Computed values

irarsite (IrAsS) (P2_13, No. 198); r²SCAN+D3(BJ); static k value 16.7
Mg3Nb2O8 (C2/m, No. 12), -1.5% uniaxial strain parallel to [001]; DFT (LDA); average volume per atom 11.4 Å^3/atom
TiRh2 (P2/m); WC; density of states within about 0.4 eV of the Fermi energy 0.707 states/eV per atom
BaCd2F6 (Immm, No. 71); DD-r²SCANH; computed bandgap 8.54 eV